gallium(III) antimonide, O incorporated on the Sb sublattice (O_Sb) by r2SCAN+rVV10 (remark: this charge state isn't settled) → distance from the O atom to its nearest neighbour, Ga (charge -1) 1.99 Å, displacement of the O atom from the lattice site (charge -1) 0.72 Å
CH3C(C)CHC(C)CH3(a) → CH3C(C)CHCCH3(a) + C(a) on the ruthenium (0001) surface by harmonic transition-state theory on optB88-vdW//rev-vdW-DF2 (remark: the same calculation in rev-vdW-DF2 missed its lab check on barriers) → log10 of the forward rate constant in s⁻¹ (200 °C) -3.5, log10 of the forward rate constant in s⁻¹ (300 °C) -0.6, log10 of the forward rate constant in s⁻¹ (400 °C) 1.4, log10 of the backward rate constant in s⁻¹ (300 °C, per site at unit coverages) 3.7
Mo(110) with half a monolayer of O adsorbed at three-fold hollows in a (2×1) pattern, surface O atom (bonded to 3 Mo, and to Hf of the adsorbate; 0.1 Å above the adsorbate-free surface's top heavy atom; one of 2 alike) beside intact adsorbed Hf(NMe2)4, surface concentration Γ = 0.89 nm⁻² by r2SCAN on r2SCAN+rVV10 geometries (remark: partly dissociated, with a bond stretched by over 18%; at best metastable, as a reacted form is lower) → Bader charge of O (ground state) -1.21 e, Bader charge of O (with the core hole, counting its charge) -0.80 e
wurtzite GaN co-doped with Be (12.5% of cation sites) and Ti (12.5% of cation sites), zero stress, one Ga36Be6Ti6N48 special quasirandom structure (SQS) by DFT (LDA) (remark: not checked against measurements) → longitudinal sound speed along c at open circuit 7.78 km/s
α-cristobalite SiO2 (101) with silanol number αOH = 4.9 nm⁻² (single silanols), N atom (in C9H16HfN2; bonded to 2 C and Hf; accepting an H bond from O) of the adsorbed product of the step O-Hf(C5H5)(NMe2)2* + H → O-Hf(C5H5)(NMe2)(NMeCH2)* + H2 (earlier: HfCp(NMe2)3 binds at O-H and loses NMe2 as HNMe2), surface concentration Γ = 0.61 nm⁻² by r2SCAN on r2SCAN+rVV10 geometries (remark: the product may have lower forms) → Bader charge of N (ground state) -1.30 e, Bader charge of N (with the core hole, counting its charge) -1.21 e, adsorbate's gain of Bader electrons with the core hole (which overstates the charge transfer) 0.14
hydroxylated m-ZrO2(-111) slab carrying 4.5 bridging OH per nm², (ethylcyclopentadienyl)(pyrrolyl)ruthenium adsorbed, A = 1.33 nm², P = 10 Pa by transition-state theory on rev-vdW-DF2//r2SCAN+rVV10 (remark: not checked against measurements) → log10 of the equilibrium fractional coverage by the intact molecule, ignoring reactions (250 °C) -2.0
Ti-doped antipolar orthorhombic Pbca HfO2 with 6.25% of the cation sites occupied by Ti, lattice-matched to the polar phase's (001) plane under +3% biaxial strain, own minimum-energy orientation, cation disorder from a single Hf30Ti2O64 SQS by HSE06 on r2SCAN+rVV10 geometries (remark: not checked against measurements) → energy relative to the monoclinic film 122.0 meV per formula unit
clean C54-TiSi2(001) slab, F atom (bonded to Ti of the surface; one of 3 alike) of reacted ClF3 (split into Cl (on Ti) and 3 × F (on Ti)), surface concentration Γ = 0.64 nm⁻² by RPBE ΔSCF on r2SCAN+rVV10 geometries (remark: its lab check passed, but had no case like this; the thin slab distorts; the surface is metastable, as it has a lower form; other products may be lower) → core-level F 1s binding energy (from the Fermi level, calibrated to one measured line) 683.66 eV
initially bare amorphous Al2O3 surface after substitution of 2 Cl for each of 7.2 O atoms per nm², 1.11 nm² surface cell by HSE06//r2SCAN+rVV10 (remark: a rebuilt layer, which a real surface needn't reach; one patch of a glass that a learned potential made) → highest occupied level of the slab's upper half (relative to vacuum) -8.98 eV, lowest unoccupied level of the slab's upper half (relative to vacuum) -3.52 eV
free-standing (100) slab of polar orthorhombic (Pca21) HfO2 with 6 cation layers, clean 1×2 slab, polar direction c, 1 V_O and 2 substitutional Y on Hf sites per 51 Å² cell, dopants in cation layer 2 (surface = 1) by one-shot HSE06 on r2SCAN+rVV10 orbitals and geometries (remark: not checked against measurements) → solution energy (taking up bixbyite Y2O3 and giving off monoclinic HfO2) 0.539 eV per Y
reaction SiH2I2* → SiH2I* + I* on Si-terminated ZrSi2(021) (axes c < a < b) by RPBE//rev-vdW-DF2 (remark: the top lies below the separated reactants or products) → energy of the transition state relative to the gas-phase reactant 0.27 eV
Si-doped antipolar orthorhombic Pbca ZrO2 with 6.25% of the cation sites occupied by Si, lattice-matched to the polar phase's (111) plane under +3% biaxial strain, own minimum-energy orientation, cation disorder from a single Zr30Si2O64 SQS by r2SCAN+rVV10 (remark: not checked against measurements) → energy relative to the monoclinic film 74.9 meV per formula unit
Ti(NH2)F4 + H → Ti(NH2)F3 + HF reaction with all species adsorbed on N/Ti-terminated TiN(100) by harmonic transition-state theory on rev-vdW-DF2 (remark: this method missed its lab check on barriers; a reactant or product has no intact minimum) → log10 of the forward rate constant in s⁻¹ (200 °C, per site at unit coverages) -4.4, log10 of the forward rate constant in s⁻¹ (300 °C, per site at unit coverages) -1.3, log10 of the forward rate constant in s⁻¹ (400 °C, per site at unit coverages) 0.9
gas-phase dissociative ionization e⁻ + Ir(Me-amd) → Ir + Me-amd⁺ (rearranged) + 2 e⁻, Me-amd: N,N'-dimethylacetamidinato by ωB97M-V//ωB97X-D3(BJ) (remark: not checked against measurements; includes a large, rough spin-orbit shift) → thermochemical threshold energy at 0 K 11.10 eV
Si(111):Cl with one Cl on every top-layer Si atom, plus 3.5 adsorbed Cl per nm², 1.15 nm² surface cell by HSE06//r2SCAN+rVV10 (remark: a rebuilt layer, which a real surface needn't reach; r2SCAN+rVV10 missed its lab check on level shifts) → shift of the vacuum level from the unmodified surface (against the potential deep in the slab) 0.24 eV
ordered Sc0.125Al0.875N (Cm), Sb incorporated on the Al sublattice (Sb_Al), ordered alloy, Wyckoff position 2a, coordinated by 4 N at an average distance of 1.91 Å by r2SCAN with HSE06 band edges → highest stable charge 2 e, lowest stable charge -2 e
rutile titanium(IV) oxide, F incorporated on the O sublattice (F_O), charge 0, spin 1/2, about Cs symmetry, nucleus: Ti with 6 O at 1.88 to 2.01 Å, 2.84 Å from the atom with the most spin by PBEsol on HSE06 geometries → net spin on the atom (in its Voronoi cell) 0.154 electrons
H_i defect in a W(001)–orthorhombic Hf0.5Zr0.5O2–W(001) heterostructure, d = 1.4 Å from the electrode's outermost plane, interface 1, 7.5×10¹³ cm^-2 by DFT-PBEsol (remark: one site in one model; not checked against measurements) → formation energy at the electrode's Fermi level (against H2 molecules) -0.78 eV
(010) YF3 surface, reaction YH2* + F* + SiH4(g) → YH3* + SiH3F(g) at a top Y atom (originally bonded to 8 F), 1.66 nm² surface cell by RPBE//r2SCAN+rVV10 (remark: not checked against measurements) → reaction energy of the ligand's uptake 1.18 eV
B1 zirconium(III) nitride, Ge incorporated on the Zr sublattice (Ge_Zr) by RPBE (remark: not checked against measurements) → relaxation volume 1.9 Å³, slope of the formation energy with tensile biaxial strain in the (001) plane -45 meV/%, slope of the formation energy with tensile strain under uniaxial stress along [100] -18 meV/%
the gas-phase ligand exchange CoCp(CO)2 + AlH3 → CoH(CO)2 + AlH2Cp by ωB97M-V//ωB97X-D3(BJ) (remark: not checked against measurements) → reaction enthalpy at 298 K 111.9 kJ/mol, Gibbs energy of reaction at 100 °C and 1 bar 87.5 kJ/mol, Gibbs energy of reaction at 200 °C and 1 bar 80.6 kJ/mol, Gibbs energy of reaction at 300 °C and 1 bar 73.5 kJ/mol, Gibbs energy of reaction at 400 °C and 1 bar 66.3 kJ/mol
ZrSiO4 in non-crystalline form, reaction Si-O + H2O → Si-OH + H-O of one molecule with one Si-O bond, lowest value found among bonds of this type by rev-vdW-DF2 on r2SCAN+rVV10 geometries (remark: barely checked against measurements; a learned potential made the glass; probably about 0.2 eV too low, to judge by coupled cluster on molecules; the search is unsure in glasses with a metal) → transition-state energy (relative to the free gas and the empty glass) 0.08 eV
β-Si3N4(0001) slab terminated by 6.0 NH2 and 6.0 NH per square nanometer of surface, F atom (in ClF, which has no bond to the surface; bonded to Cl; accepting an H bond from N) of reacted ClF3 (split into ClF2 (with no bond to the surface) and F (on N)), surface concentration Γ = 0.67 nm⁻² by r2SCAN+rVV10 (remark: other products may be lower) → bond length F-Cl 1.76 Å, hydrogen-bond length from H to its acceptor (accepted from N) 2.07 Å, height above the adsorbate-free surface's top heavy atom 2.4 Å
ZnO (space group P63mc) doped with 2.6×10²¹ cm⁻³ F (6.25% of the O sublattice), non-SOC calculation, ordered array of neutral impurities, host at its undoped r2SCAN lattice constants by LAK on r2SCAN geometries (remark: the same calculation in HSE06 missed its lab check) → rise of the absorption edge (undoped host with as many electrons in rigid bands) 1.965 eV, optical effective mass (undoped host with as many electrons in rigid bands) 0.579 m_e, unscreened plasma energy (undoped host with as many electrons in rigid bands) 2.51 eV
interstitial O in a-InGaZnO4 cooled at a rate of 270 K ps⁻¹, at a site where it rests at charge 0 as a peroxide ion, with O bonded to In at 2.18 Å, In at 2.21 Å, and O bonded to In at 2.11 Å by DFT-r2SCAN (remark: a learned potential made the glass; not checked against measurements, and a related check on crystals missed; one site in one model) → transition level above valence band (0/-2) 0.75 eV
wurtzite Ga0.75Sc0.25N with In on 16.7% of the cation sites, stress-free, one quasi-random Ga28Sc12In8N48 cell, lowest unconstrained path found for polarization reversal in 48 formula units by DFT-r2SCAN (remark: not checked against measurements) → switching barrier 86.9 meV per formula unit
bare Cu(111) slab, reaction [C8H17S]* + HfCl4 → Cl* + [C8H17S]HfCl3 at a full inhibitor layer of 1-octanethiol (bound by OctSH → C8H17S* + ½ H2; 6.1 per nm²), 1.48 nm² supercell by r2SCAN+rVV10 (remark: not checked against measurements; from a constrained structure, not a true saddle) → transition-state energy (relative to the separated reactants) 3.44 eV, activation barrier (from the adsorbed state) 3.73 eV
AlN(0001), with NH2 on three in four of the top Al atoms and NH3 on the rest, carrying the product of N-H* + Ru(EtCp)2 → N-Ru(EtCp)* + EtCpH, reaction Ru(EtCp)* + H2 → RuH* + EtCpH, 1.00 nm² supercell by optB88-vdW//r2SCAN+rVV10 (remark: not checked against measurements; a structure isn't fully relaxed; the polar slab has an unscreened field; the precursor's own reaction is doubtful; the reference surface relaxed to a lower form) → reaction energy (from the separated reactants to the separated products) 3.50 eV, desorption energy of the gaseous product 2.51 eV
isolated system of one neutral silver atom and one neutral tungsten atom, lowest state identified, atoms colliding head-on, vs. initial relative kinetic energy by scalar-relativistic LDA (remark: not checked against measurements; lacks spin-orbit coupling, which matters here) → distance of closest approach (at 1 eV) 1.943 Å, distance of closest approach (at 3 eV) 1.851 Å, distance of closest approach (at 10 eV) 1.670 Å, distance of closest approach (at 30 eV) 1.453 Å, distance of closest approach (at 100 eV) 1.191 Å
ionizing collision of an electron with a free MoF4Cl molecule producing MoF4 + Cl⁺ + 2e by CCSD(T)//ωB97X-D3(BJ) (remark: not checked against measurements; some of this molecule's thresholds have a large triples correction) → thermochemical threshold energy at 0 K 15.55 eV
am-Ga2O3, Ga atom (bonded to 4 O; 3.80 Å from the defect) at an O vacancy (charge +2; the missing O was bonded to 4 Ga; nearest metals Ga at 2.1 Å, Ga at 2.2 Å, Ga at 2.3 Å, Ga at 2.4 Å and Ga at 3.3 Å) by HSE06 on r2SCAN geometries (remark: such values missed their lab check; a learned potential made the glass) → quadrupole coupling C_Q of ⁷¹Ga 24.5 MHz
clean (110) surface of RuAl, Ru atom (bonded to 7 C, and to 2 Al of the surface) of intact adsorbed tricarbonyl(1,3-cyclohexadiene)ruthenium, surface concentration Γ = 1.00 nm⁻² by PBEsol ΔSCF on r2SCAN+rVV10 geometries (remark: its lab check passed, but had no case like this; its calibration, in a metal, may not carry over; less sure for a transition metal in a compound) → core-level Ru 3d5/2 binding energy (from the Fermi level, calibrated to one measured line) 280.22 eV